Computed values

* a free-standing (100) film of 6 cation layers cut from monoclinic (P21/c) Hf0.5Zr0.5O2, Hf and Zr in alternate planes, with 1 × (3 O replaced by 2 N) on each face per 27 Å² cell: r²SCAN on r²SCAN+rVV10 geometries (remark: not checked against measurements) surface energy (mean of both faces, relative to the crystal and free NH3 and H2O at 0 K) 4.78 J/m², energy relative to the bulk monoclinic (P21/c) phase and free NH3 and H2O at 0 K 1364.5 meV per cation, energy change from the bare film (per 3 O replaced by 2 N, taking up NH3 and giving off H2O, negative if favorable) 5.043 eV, magnitude of the difference between its faces' vacuum levels 0.01 eV
* isolated slab with 4 metal-atom layers built from bulk ferroelectric Pca21 ZrO2 in the (101) orientation, polar axis along c, 1×2 supercell, 1 O²⁻ transferred from the negative to the positive surface per 74 Å²: HSE06 on r²SCAN+rVV10 geometries (remark: not checked against measurements; it may have no barrier to the lower form; only metastable) surface energy (mean of both faces) 1.58 J/m², energy relative to the bulk monoclinic (P21/c) phase 979.1 meV per cation, energy change from the bare film (per pair of charges put on the faces, negative if favorable) -0.314 eV, vacuum level at the polarization's positive face minus that at its negative face -0.05 eV, change in ionisation energy from the bare film (from the bulk band edge, mean of both faces) 0.54 eV
* unsupported (111) nanosheet comprising 3 cationic layers of m-HfO2 (P21/c), pristine surfaces, 2D lattice optimized, areas of the initial as-cut cell: LDA on r²SCAN+rVV10 geometries (remark: not checked against measurements) surface energy (mean of both faces) 1.48 J/m², energy relative to the bulk monoclinic (P21/c) phase 748.3 meV per cation, magnitude of the difference between its faces' vacuum levels 0.00 eV